Task: estimate the RPBE on rescaled r2SCAN geometries result for a freestanding 3.07 nm thick membrane with (111) surface orientation, made of Al₃Sc [Pm3̄m] (13-atomic-layer slab, ordered N adsorption on the top side at a coverage of 3.5 × 10¹⁴ atoms/cm², conduction along [12̄1] at 300 K) (remark: not checked against measurements).
Answer: G_ball/W (ΔEF = -0.2 eV) 14.4 G₀/nm, G_ball/W (ΔEF = -0.1 eV) 13.7 G₀/nm, G_ball/W (ΔEF = +0.1 eV) 13.3 G₀/nm and G_ball/W (ΔEF = +0.2 eV) 13.4 G₀/nm

Q: What does PBEsol on rescaled r2SCAN geometries give for a freestanding 0.19 nm thick membrane with (100) surface orientation, made of Ir [Fm3̄m] (thickness 1 ML, temperature 300 K, current direction [011]) (remark: not checked against measurements; the relaxation wasn't fully converged; functionals differ widely on its moments)?
A: The G_ball/W (ΔEF = -0.2 eV) is 11.1 G₀/nm, the G_ball/W (ΔEF = -0.1 eV) is 11.4 G₀/nm, the G_ball/W (ΔEF = +0.1 eV) is 10.7 G₀/nm and the G_ball/W (ΔEF = +0.2 eV) is 10.5 G₀/nm.

Q: What does PBEsol on rescaled r2SCAN geometries give for a freestanding 0.68 nm thick membrane with (110) surface orientation, made of WSi₂ [I4/mmm] (3-atomic-layer slab, ordered O adsorption on the top side at a coverage of 5.6 × 10¹⁴ atoms/cm², conduction along [11̄1̄] at 300 K) (remark: not checked against measurements)?
A: The width-normalised Sharvin conductance GSh/W is 6.16 G₀/nm, the Sharvin conductance per unit area is 0.701 ×10¹⁵ S/m², the ratio of ballistic conductance per cross-sectional area to that of the bulk is 4.18, the conductivity ratio σ/σ_bulk assuming equal, constant relaxation times is 2.02 and the G_bal/G_bal,clean along the same crystal direction is 0.834.

Task: estimate the PBEsol + non-self-consistent spin-orbit coupling on rescaled r2SCAN geometries result for a freestanding 1.1 nm thick membrane with (112̄0) surface orientation, made of Os [P6₃/mmc] (8 ML, T = 300 K, I ∥ [0001]) (remark: not checked against measurements; the relaxation wasn't fully converged; functionals differ widely on its moments).
Answer: G_ball/W (ΔEF = -0.2 eV) 10.9 G₀/nm, G_ball/W (ΔEF = -0.1 eV) 10.1 G₀/nm, G_ball/W (ΔEF = +0.1 eV) 10.4 G₀/nm and G_ball/W (ΔEF = +0.2 eV) 11.0 G₀/nm

Task: estimate the r²SCAN result for a freestanding 2.28 nm thick membrane with (111) surface orientation, made of Mo [Im3̄m] (25 ML, T = 300 K, I ∥ [101̄]) (remark: not checked against measurements).
Answer: width-normalised Sharvin conductance GSh/W 14.1 G₀/nm, Sharvin conductance per unit area 0.479 ×10¹⁵ S/m², ratio of ballistic conductance per cross-sectional area to that of the bulk 0.416 and conductivity ratio σ/σ_bulk assuming equal, constant relaxation times 0.162

Task: estimate the RPBE on rescaled r2SCAN geometries result for a freestanding 0.7 nm thick membrane with (110) surface orientation, made of Ta [Im3̄m] (3-atomic-layer slab, ordered N adsorption on the top side at a coverage of 6.5 × 10¹⁴ atoms/cm², conduction along [11̄1̄] at 300 K) (remark: not checked against measurements).
Answer: G_ball/W (ΔEF = -0.2 eV) 8.09 G₀/nm, G_ball/W (ΔEF = -0.1 eV) 8.30 G₀/nm, G_ball/W (ΔEF = +0.1 eV) 7.55 G₀/nm and G_ball/W (ΔEF = +0.2 eV) 8.38 G₀/nm

Q: What does r²SCAN give for a freestanding 0.66 nm thick membrane with (111) surface orientation, made of Rh [Fm3̄m] (3-atomic-layer slab, ordered F adsorption on the top side at a coverage of 8 × 10¹⁴ atoms/cm², conduction along [12̄1] at 300 K) (remark: not checked against measurements)?
A: The G_ball/W (ΔEF = -0.2 eV) is 14.5 G₀/nm, the G_ball/W (ΔEF = -0.1 eV) is 14.7 G₀/nm, the G_ball/W (ΔEF = +0.1 eV) is 12.7 G₀/nm and the G_ball/W (ΔEF = +0.2 eV) is 13.3 G₀/nm.

Q: What does GGA-PBEsol give for a free-standing 0.99 nm thick (0001) film of Co [P63/mmc] (5 atomic layers, 300 K, current along [11-20]) (remark: not checked against measurements; a lower magnetic state may have been missed)?
A: The width-normalised Sharvin conductance GSh/W is 16.4 G₀/nm, the Sharvin conductance per unit area is 1.28 ×10¹⁵ S/m², the ratio of ballistic conductance per cross-sectional area to that of the bulk is 1.15, the conductivity ratio σ/σ_bulk assuming equal, constant relaxation times is 1.19 and the majority-spin fraction of the ballistic conductance is 41 %.

Q: What does RPBE on rescaled r2SCAN geometries give for a freestanding 1.17 nm thick membrane with (101̄0) surface orientation, made of Ru [P6₃/mmc] (10 atomic planes, Ru termination top and bottom with bulk-truncated d12 = 0.78 Å, ordered O adsorption on the top side, coverage 8.7 atoms/nm², 300 K, I ∥ [0001]) (remark: not checked against measurements; functionals differ widely on its moments)?
A: The G_ball/W (ΔEF = -0.2 eV) is 12.4 G₀/nm, the G_ball/W (ΔEF = -0.1 eV) is 13.7 G₀/nm, the G_ball/W (ΔEF = +0.1 eV) is 12.2 G₀/nm and the G_ball/W (ΔEF = +0.2 eV) is 12.7 G₀/nm.

Task: estimate the r²SCAN result for a freestanding 0.23 nm thick membrane with (110) surface orientation, made of MoSi₂ [I4/mmm] (thickness 1 ML, temperature 300 K, current direction [11̄1̄]) (remark: not checked against measurements; magnetic here, unlike the bulk, perhaps spuriously).
Answer: G_ball/W (ΔEF = -0.2 eV) 4.47 G₀/nm, G_ball/W (ΔEF = -0.1 eV) 4.60 G₀/nm, G_ball/W (ΔEF = +0.1 eV) 5.15 G₀/nm and G_ball/W (ΔEF = +0.2 eV) 4.97 G₀/nm

Task: estimate the PBEsol on rescaled r2SCAN geometries result for a free-standing 1.86 nm thick (111) film of Cu [Fm-3m] (9 atomic layers, with 9 H atoms/nm² adsorbed in an ordered layer on the top face, 300 K, current along [1-21]) (remark: not checked against measurements).
Answer: G_ball/W (ΔEF = -0.2 eV) 22.2 G₀/nm, G_ball/W (ΔEF = -0.1 eV) 21.9 G₀/nm, G_ball/W (ΔEF = +0.1 eV) 21.1 G₀/nm and G_ball/W (ΔEF = +0.2 eV) 20.8 G₀/nm

Q: What does r²SCAN give for a free-standing 1.04 nm thick (100) film of RuAl [Pm-3m] (7 atomic layers, both faces Al-terminated, 300 K, current along [010]) (remark: not checked against measurements)?
A: The G_ball/W (ΔEF = -0.2 eV) is 14.0 G₀/nm, the G_ball/W (ΔEF = -0.1 eV) is 12.2 G₀/nm, the G_ball/W (ΔEF = +0.1 eV) is 9.26 G₀/nm and the G_ball/W (ΔEF = +0.2 eV) is 8.51 G₀/nm.

Q: What does RPBE on rescaled PBEsol geometries give for a freestanding 0.4 nm thick membrane with (110) surface orientation, made of CoAl [Pm3̄m] (2 ML, T = 300 K, I ∥ [11̄0]) (remark: not checked against measurements; functionals differ widely on its moments)?
A: The width-normalised Sharvin conductance GSh/W is 7.39 G₀/nm, the Sharvin conductance per unit area is 1.41 ×10¹⁵ S/m², the ratio of ballistic conductance per cross-sectional area to that of the bulk is 3.37, the conductivity ratio σ/σ_bulk assuming equal, constant relaxation times is 2.70 and the majority-spin fraction of the ballistic conductance is 42 %.

Q: What does PBEsol on rescaled r2SCAN geometries give for a freestanding 0.55 nm thick membrane with (100) surface orientation, made of IrSi [Pnma] (slab of 6 atomic planes cleaved to leave Si 1.00 Å above the underlying Ir plane on each face, conduction along [010] at 300 K) (remark: not checked against measurements)?
A: The G_ball/W (ΔEF = -0.2 eV) is 5.60 G₀/nm, the G_ball/W (ΔEF = -0.1 eV) is 5.22 G₀/nm, the G_ball/W (ΔEF = +0.1 eV) is 2.38 G₀/nm and the G_ball/W (ΔEF = +0.2 eV) is 3.45 G₀/nm.

Task: estimate the PBEsol + non-self-consistent spin-orbit coupling on rescaled r2SCAN geometries result for a freestanding 2.38 nm thick membrane with (111) surface orientation, made of Au [Fm3̄m] (10 ML, T = 300 K, I ∥ [12̄1]) (remark: not checked against measurements).
Answer: width-normalised Sharvin conductance GSh/W 26.0 G₀/nm, Sharvin conductance per unit area 0.854 ×10¹⁵ S/m², ratio of ballistic conductance per cross-sectional area to that of the bulk 0.966 and conductivity ratio σ/σ_bulk assuming equal, constant relaxation times 0.956

Q: What does r²SCAN give for a freestanding 1.73 nm thick membrane with (111) surface orientation, made of NiAl [Pm3̄m] (21-atomic-layer slab, Al termination on both surfaces, 300 K, current ∥ [101̄]) (remark: not checked against measurements)?
A: The width-normalised Sharvin conductance GSh/W is 15.8 G₀/nm, the Sharvin conductance per unit area is 0.707 ×10¹⁵ S/m², the ratio of ballistic conductance per cross-sectional area to that of the bulk is 0.688 and the conductivity ratio σ/σ_bulk assuming equal, constant relaxation times is 0.592.

Task: estimate the PBEsol + non-self-consistent spin-orbit coupling on rescaled r2SCAN geometries result for a free-standing 1.69 nm thick (111) film of PtAl [P213] (24 atomic layers, unlike faces with the top one Pt-terminated and cut 0.87 Å above the next Al layer, 300 K, current along [1-21]) (remark: not checked against measurements).
Answer: G_ball/W (ΔEF = -0.2 eV) 4.15 G₀/nm, G_ball/W (ΔEF = -0.1 eV) 4.43 G₀/nm, G_ball/W (ΔEF = +0.1 eV) 3.94 G₀/nm and G_ball/W (ΔEF = +0.2 eV) 3.30 G₀/nm

Q: What does RPBE on rescaled r2SCAN geometries give for a free-standing 0.79 nm thick (001) film of Mo2N [I41/amd] (12 atomic layers, 300 K, current along the less conductive in-plane <100> axis) (remark: not checked against measurements)?
A: The width-normalised Sharvin conductance GSh/W is 4.02 G₀/nm, the Sharvin conductance per unit area is 0.390 ×10¹⁵ S/m², the ratio of ballistic conductance per cross-sectional area to that of the bulk is 0.422 and the conductivity ratio σ/σ_bulk assuming equal, constant relaxation times is 0.303.

Task: estimate the r²SCAN result for a free-standing 0.71 nm thick (0001) film of WC [P-6m2] (5 atomic layers, both faces W-terminated, 300 K, current along [11-20]) (remark: not checked against measurements).
Answer: G_ball/W (ΔEF = -0.2 eV) 5.51 G₀/nm, G_ball/W (ΔEF = -0.1 eV) 5.03 G₀/nm, G_ball/W (ΔEF = +0.1 eV) 4.21 G₀/nm and G_ball/W (ΔEF = +0.2 eV) 3.64 G₀/nm

Task: estimate the RPBE on rescaled PBEsol geometries result for a freestanding 4.98 nm thick membrane with (111) surface orientation, made of Pt [Fm3̄m] (22 ML, T = 300 K, I ∥ [12̄1]) (remark: not checked against measurements).
Answer: width-normalised Sharvin conductance GSh/W 112 G₀/nm, Sharvin conductance per unit area 1.71 ×10¹⁵ S/m², ratio of ballistic conductance per cross-sectional area to that of the bulk 0.835 and conductivity ratio σ/σ_bulk assuming equal, constant relaxation times 0.724

Task: estimate the RPBE on rescaled r2SCAN geometries result for a free-standing 0.99 nm thick (001) film of Ru2Si [Pnma] (16 atomic layers, both faces Si-terminated and cut 0.24 Å above the next Ru layer, 300 K, current along [100]) (remark: not checked against measurements).
Answer: G_ball/W (ΔEF = -0.2 eV) 4.92 G₀/nm, G_ball/W (ΔEF = -0.1 eV) 5.20 G₀/nm, G_ball/W (ΔEF = +0.1 eV) 5.22 G₀/nm and G_ball/W (ΔEF = +0.2 eV) 5.32 G₀/nm

Task: estimate the r²SCAN result for a free-standing 3.01 nm thick (111) film of RhAl [Pm-3m] (35 atomic layers, both faces Al-terminated, 300 K, current along [1-21]) (remark: not checked against measurements).
Answer: width-normalised Sharvin conductance GSh/W 14.3 G₀/nm, Sharvin conductance per unit area 0.368 ×10¹⁵ S/m², ratio of ballistic conductance per cross-sectional area to that of the bulk 0.865 and conductivity ratio σ/σ_bulk assuming equal, constant relaxation times 0.675

Q: What does RPBE on rescaled r2SCAN geometries give for a freestanding 1.06 nm thick membrane with (110) surface orientation, made of IrAl [Pm3̄m] (5-atomic-layer slab, ordered Cl adsorption on the top side at a coverage of 7.9 × 10¹⁴ atoms/cm², conduction along [11̄0] at 300 K) (remark: not checked against measurements; the adsorbed atoms are so close that they probably repel and overlap)?
A: The G_ball/W (ΔEF = -0.2 eV) is 5.31 G₀/nm, the G_ball/W (ΔEF = -0.1 eV) is 5.05 G₀/nm, the G_ball/W (ΔEF = +0.1 eV) is 4.32 G₀/nm and the G_ball/W (ΔEF = +0.2 eV) is 3.79 G₀/nm.

Task: estimate the PBEsol on rescaled r2SCAN geometries result for a freestanding 0.67 nm thick membrane with (110) surface orientation, made of W [Im3̄m] (3-atomic-layer slab, ordered O adsorption on the top side at a coverage of 7 × 10¹⁴ atoms/cm², conduction along [11̄1̄] at 300 K) (remark: not checked against measurements).
Answer: G_ball/W (ΔEF = -0.2 eV) 8.23 G₀/nm, G_ball/W (ΔEF = -0.1 eV) 8.19 G₀/nm, G_ball/W (ΔEF = +0.1 eV) 8.81 G₀/nm and G_ball/W (ΔEF = +0.2 eV) 9.31 G₀/nm